Q: What does r²SCAN+rVV10+SOC give for Ta4Nb3WIr2 (space group Amm2, #38) (remark: doubtful: it includes the strain energy of another functional's geometry)?
A: The mixing energy relative to Ta2W2Ir and Ta2Nb2Ir in the I4/mmm structure is -16.88 meV/atom.